Calculated properties

Formula, Symmetry, Case, Functional, Remark, Substitution energy [eV]
ZrS3 (zirconium sulfide), P21/m, "Cu_S (site 1 of 3), substitution level 1/24", MACE-MPA-0+D3(BJ) (machine-learned potential), -, 1.33
intermetallic Y5Sn3, P63/mcm, "Zn_Sn, substitution level 1/12", r2SCAN+SOC, doubtful: it includes the strain energy of another functional's geometry, 1.81
intermetallic Y4CuSn8, Pmm2, "La_Y (site 2 of 4), substitution level 1/8", PBEsol, -, 0.07
CaPtAs (calcium platinum arsenide), Pmc21, "Sc_Ca (next to 4 As and 6 Pt), substitution level 1/8", LDA, doubtful: it includes the strain energy of another functional's geometry, 0.07
Ta5Si3, Fmmm, "Au substituting for Si (10-fold site), 1 in 12", PBEsol, -, 1.19
HfSn3S8, Pm, "Sb substituting for Sn (site 2 of 3), 1 in 6", LDA, doubtful: it includes the strain energy of another functional's geometry, 0.50
Y3ScO6 (yttrium scandium oxide), R-3, "Ge_Sc (site 1 of 2), substitution level 1/4", r2SCAN, -, 7.43
Cd4Zn4Se7Te, P3m1, "Ga_Cd (site 3 of 4), substitution level 1/12", HSE06, doubtful: it includes the strain energy of another functional's geometry, 1.05